{"compound": "(0001) surface of α-quartz (SiO2) with 9.7 geminal silanol groups per nm²", "system": "Al atom (bonded to 3 Cl, and to O of the surface) of intact adsorbed AlCl3, surface coverage 0.70 nm⁻²", "method": "HSE06 ΔSCF on r2SCAN+rVV10 geometries", "remark": "its lab check passed, but had no case like this; its calibration, in a metal, may not carry over", "core-level Al 2p3/2 binding energy (from the vacuum level of the adsorbate-free surface, calibrated to one measured line) [eV]": 80.81}
{"compound": "bare RuAl(110)", "system": "surface Al atom (bonded to 6 Ru and 3 Al, and to O of the adsorbate; 0.1 Å above the adsorbate-free surface's top heavy atom) beside intact adsorbed SO2, coverage 1.00 per nm²", "method": "PBEsol ΔSCF on r2SCAN+rVV10 geometries", "remark": "its lab check passed, but had no case like this; its calibration, in a metal, may not carry over", "core-level Al 2p3/2 binding energy (from the Fermi level, calibrated to one measured line) [eV]": 72.32}
{"compound": "amorphous Al2O3 with a surface OH density of 7.2 nm⁻²", "system": "surface Al atom (bonded to 4 O; 3.4 Å below the adsorbate-free surface's top heavy atom) beside intact adsorbed MoF6, surface coverage 0.90 nm⁻²", "method": "HSE06 ΔSCF on r2SCAN+rVV10 geometries", "remark": "its lab check passed, but had no case like this; one small patch, and a learned potential made the glass; the surface is metastable, as it has a lower form; includes a rearrangement of the slab; its calibration, in a metal, may not carry over; at best metastable, as a reacted form is lower; a bond of the surface opens", "core-level Al 2p3/2 binding energy (from the vacuum level of the adsorbate-free surface, calibrated to one measured line) [eV]": 79.94}
{"compound": "gaseous (ethyldimethylamine)trihydridoaluminium (AlH3(NEtMe2))", "system": "Al atom (bonded to 3 H and N), single molecule in vacuum", "method": "r2SCAN ΔSCF on r2SCAN+rVV10 geometries", "remark": "its lab check passed, but lacked some of these elements; its calibration, in a metal, may not carry over", "core-level Al 2p3/2 binding energy (from the vacuum level, calibrated to one measured line) [eV]": 78.41}
{"compound": "bare NiAl(110)", "system": "surface Al atom (bonded to 6 Ni and 3 Al, and to N of the adsorbate; 0.2 Å above the adsorbate-free surface's top heavy atom) beside intact adsorbed SiH3(NMe2), coverage 1.08 per nm²", "method": "PBEsol ΔSCF on r2SCAN+rVV10 geometries", "remark": "its lab check passed, but had no case like this; its calibration, in a metal, may not carry over", "core-level Al 2p3/2 binding energy (from the Fermi level, calibrated to one measured line) [eV]": 72.87}
{"compound": "HfO2(-111) (monoclinic, hydroxylated, 2.3 terminal OH nm⁻² + 2.3 bridging OH nm⁻²)", "system": "Al atom (bonded to O and 2 C, and to 2 O of the surface) of intact adsorbed AlMe2(OiPr), surface coverage 0.76 nm⁻²", "method": "PBEsol ΔSCF on r2SCAN+rVV10 geometries", "remark": "its lab check passed, but had no case like this; its calibration, in a metal, may not carry over", "core-level Al 2p3/2 binding energy (from the vacuum level of the adsorbate-free surface, calibrated to one measured line) [eV]": 78.13}
{"compound": "clean AlN(10-10)", "system": "surface Al atom (bonded to 3 N, and to F of the adsorbate; level with the adsorbate-free surface's top heavy atom; Al-N 1.82 to 2.05 Å, Al-adsorbate F 1.76 Å) beside intact adsorbed WF6, surface coverage 1.08 nm⁻²", "method": "r2SCAN ΔSCF on r2SCAN+rVV10 geometries", "remark": "its lab check passed, but had no case like this; partly dissociated, with a bond stretched by over 18%; its calibration, in a metal, may not carry over; at best metastable, as a reacted form is lower", "core-level Al 2p3/2 binding energy (from the vacuum level of the adsorbate-free surface, calibrated to one measured line) [eV]": 79.25}
{"compound": "bare Al(111)", "system": "surface Al atom (bonded to 6 Al, and to Cl of the adsorbate; 0.3 Å above the adsorbate-free surface's top heavy atom) beside the adsorbed product of the step MoOCl4 → MoOCl3* + Cl*, coverage 0.91 per nm²", "method": "r2SCAN ΔSCF on r2SCAN+rVV10 geometries", "remark": "its lab check passed, but had no case like this; the product may have lower forms", "core-level Al 2p3/2 binding energy (from the Fermi level, calibrated to one measured line) [eV]": 72.99, "core-level Al 2p3/2 binding-energy shift (relative to the substrate's own line) [eV]": 0.34, "initial-state part of the Al 2p3/2 shift (relative to the substrate's own line) [eV]": 0.26, "final-state (screening) part of the Al 2p3/2 shift (relative to the substrate's own line) [eV]": 0.08}